Computed values

At the r2SCAN level, Li$_3$Pd$_4$Be$_{16}$Si (P$\bar{4}$3m, cubic) shows a net spin moment of 0.0 μB/atom.